{"compound": "a regular Si-Si bond near the interface of Si4O5N2 on Si(001)", "system": "1.0 Å into the Si from interface 1, total charge 0, reaction: among the atoms of Si-Si + HCl, a step that breaks Si-Si and Cl-H and forms Si-H, Si-Cl and Si-H", "method": "r2SCAN+rVV10", "remark": "one path at one site in one model; a more direct path may be much lower; not checked against measurements", "Ea,fwd [eV]": 1.03, "activation energy for the reverse reaction, Ea,r [eV]": 0.81}
{"compound": "near-interface Si dangling bond with two O and one Si back-bonds at SiO2 on Si(110)", "system": "1.4 Å into the amorphous SiO2 from interface 1, total charge 0, reaction: Si• + H2O → Si-OH + H", "method": "r2SCAN", "remark": "one path at one site in one model; the released atom ends up bonded, not free; an end point may not be fully relaxed; more than one step, with one saddle converged; the path dips below its start; not checked against measurements", "Ea,fwd [eV]": 0.44}
{"compound": "O dangling bond (backed by one Si) near the interface of SiO2 on Si0.75Ge0.25(001) strained to Si", "system": "5.3 Å into the amorphous SiO2 from interface 1, total charge 0, reaction: O-H + H′2 → O-H′ + HH′", "method": "HISS", "remark": "one path at one site in one model; the reactants have a lower arrangement; the same calculation in HSE06 missed its lab check", "Ea,fwd [eV]": 3.02}
{"compound": "Ga dangling bond back-bonded to three N atoms near the interface of Si3N4 on the polar faces of Al0.25Ga0.75N", "system": "0.6 Å into the Al0.25Ga0.75N from interface 1, the metal face, (0001), of Al0.25Ga0.75N against Si3N4, total charge 0, reaction: Ga• + H2 → Ga-H + H", "method": "HISS", "remark": "one path at one site in one model; the released atom ends up bonded, not free; an end point may not be fully relaxed; more than one step, with one saddle converged; the path dips below its start; not checked against measurements", "Ea,fwd [eV]": 0.41}
{"compound": "O vacancy in the near-interface region of crystalline monoclinic HfO2(001) on amorphous SiO2", "system": "2.2 Å into the amorphous SiO2 from interface 1, total charge 0, reaction: among the atoms of Si-Si + HF, a step that breaks Hf-F, O-Si, Si-F, Si-O and Si-H and forms Si-H and Si-F", "method": "HSE06", "remark": "one path at one site in one model; a more direct path may be much lower; not checked against measurements", "Ea,fwd [eV]": 2.31, "activation energy for the reverse reaction, Ea,r [eV]": 0.42}
{"compound": "V_O near the Al2O3/4H-SiC(0001) interface", "system": "0.8 Å into the amorphous Al2O3 from interface 1, the Si face, (0001), of 4H-SiC against Al2O3, total charge 0, reaction: the O vacancy + H2 → 2 H on its cations", "method": "HISS", "remark": "one path at one site in one model; not checked against measurements", "Ea,fwd [eV]": 1.01, "activation energy for the reverse reaction, Ea,r [eV]": 1.73, "reaction energy [eV]": -0.72}
{"compound": "O vacancy near the amorphous HfO2/amorphous InGaZnO4 interface", "system": "2.6 Å into the amorphous InGaZnO4 from interface 2, total charge +1, reaction: H in the O vacancy → the vacancy + H on a nearby anion", "method": "r2SCAN", "remark": "one path at one site in one model; not checked against measurements", "Ea,fwd [eV]": 1.62, "activation energy for the reverse reaction, Ea,r [eV]": 1.42, "reaction energy [eV]": 0.19}
{"compound": "silicon dangling bond with two Si neighbors and one O neighbor, near the interface of a HfO2/SiO2 bilayer on Si(001)", "system": "0.6 Å into the Si from interface 1, the upper (001) face of Si against SiO2, total charge 0, reaction: Si• + H2 → Si-H + H", "method": "r2SCAN+rVV10", "remark": "one path at one site in one model; the released atom ends up bonded, not free; the same calculation in HSE06 missed its lab check", "Ea,fwd [eV]": 1.17, "activation energy for the reverse reaction, Ea,r [eV]": 0.69, "reaction energy [eV]": 0.49}
{"compound": "regular network O atom close to the interface of amorphous HfO2 on amorphous In3GaZn2O8", "system": "3.9 Å into the amorphous In3GaZn2O8 from interface 2, total charge +1, reaction: O-H → H on another O, sought towards the channel's middle", "method": "HISS", "remark": "one path at one site in one model; not checked against measurements", "Ea,fwd [eV]": 0.27}
{"compound": "O-vacancy defect near the interface of an amorphous SiO2 film on amorphous InGaZnO4 (model #2)", "system": "1.3 Å into the amorphous InGaZnO4 from interface 2, total charge +2, reaction: H in the O vacancy + H on a nearby anion → the vacancy + H2", "method": "HISS", "remark": "one path at one site in one model; the reactants have a lower arrangement; not checked against measurements", "Ea,fwd [eV]": 0.43, "reaction energy [eV]": 0.17}
{"compound": "first-layer C_Si antisite with one dangling bond and three C nearest neighbors close to the SiO2 interface on the polar surfaces of 4H-SiC (model 4)", "system": "0.9 Å into the 4H-SiC from interface 1, the Si face, (0001), of 4H-SiC against SiO2, total charge 0, reaction: C-H + HF → C-F + H2", "method": "r2SCAN", "remark": "one path at one site in one model; an end point may not be fully relaxed; more than one step, with one saddle converged; a lower spin state wasn't relaxed; not checked against measurements", "Ea,fwd [eV]": 3.98, "activation energy for the reverse reaction, Ea,r [eV]": 3.00}
{"compound": "N(Si)2 dangling-bond defect near the interfaces of Si3N4 with the polar faces of GaN", "system": "5.2 Å into the amorphous Si3N4 from interface 1, the Ga face, (0001), of GaN against Si3N4, total charge 0, reaction: N• + H2 → N-H + H", "method": "LC-ωPBE", "remark": "one path at one site in one model; not checked against measurements", "Ea,fwd [eV]": 0.69, "activation energy for the reverse reaction, Ea,r [eV]": 1.02, "reaction energy [eV]": -0.33}